Computed values

r2SCAN predicts that Ca5Pd2Si (I4/mcm) has a calculated energy band gap of 0.00 eV.
HSE06 predicts that NaHg2O2I (P6222) has a calculated energy band gap of 2.55 eV.
r2SCAN predicts that orthorhombic Y$_7$Rh$_2$Se$_2$ (Imm2) has a calculated energy band gap of 0.00 eV.
HSE06 predicts that rhombohedral Na$_2$NbI$_6$ (R$\bar{3}$) has a calculated energy band gap of 1.09 eV.